DFT results

r²SCAN with HSE06 band edges run on tetragonal Ba3Hf2O7 (I4/mmm), Ba-on-Hf antisite finished: (0/2−) transition level above the valence band = 1.74 eV, (0/2−) transition level below the conduction band = 3.45 eV
r²SCAN run on Bi2FeSbO8 (Cmmm) finished: cell volume per atom = 13.1 Å3/atom